Calculated properties

Within DFT-r2SCAN, Hf$_2$PtGe$_2$ (C2/m, monoclinic) is found to have a calculated E$_{gap}$ of 0.00 eV.

Within DFT-r2SCAN, a (100)-oriented surface of Cu$_5$Al$_2$Si (I4/mmm, tetragonal) (slab thickness = 5.6 Å) is found to have a DOS near E$_F$ (about ±0.2 eV) of 0.324 states/eV per atom.

Within PET-OMAD-S (machine-learned potential), copper-site lead in LaCuO$_3$ (R$\bar{3}$c, rhombohedral) (1 in every 8 substituted) is found to have an energy of substitution of -0.77 eV.

The (100) surface of CaPdZn2Ge (Imm2) (6.2 Å film) was studied in TASK (remark: doubtful: the cell's symmetry or starting geometry may have kept it from a lower structure), where its electron work function equals 3.57 eV.